transition-state theory on HSE06-D3(BJ)//r²SCAN+rVV10 run on amorphous SiO2 with 4.1 OH per nm², MoO2Cl2 adsorbed on a full inhibitor layer of (diethylamino)trimethylsilane (bound by SiMe3(NEt2) + H* → SiC3H9* + C4H11N; 2.8 per nm²), 1.45 nm² cell (remark: not checked against measurements; one patch of a glass that a learned potential made; the slab has a lower form; with estimated vibrations) finished: log10 of the rate constant of molecular desorption in s⁻¹ (250 °C) = 11.9, log10 of the rate constant of molecular desorption in s⁻¹ (400 °C) = 12.9